DFT results

crystal	symmetry	system	method	remark	result
Ti2AgAl3	P3m1	-	vdW-DF	-	DOS within ~0.4 eV of E_F 0.720 states/eV per atom
Sn2Si2CGe3	Cmm2	-	rMS-RPBEl	-	DOS within ~0.4 eV of E_F 0.043 states/eV per atom
LiZrPdIn	F-43m	Pb_In, 1 out of 8	hybrid DFT (HSE06)	-	theoretical max. energy gap near E_F 0.762 eV; theoretical energy of the lowest unoccupied state relative to the highest occupied state 0.000 eV
Fe2Ir5Ni2	C2/m	(110) surface, 10.6 Å film	OFR2	not the ground state	DOS within ~0.2 eV of E_F 1.331 states/eV per atom; spin polarization near the Fermi level -5.01 %; maximum local spin moment 2.992 Bohr magnetons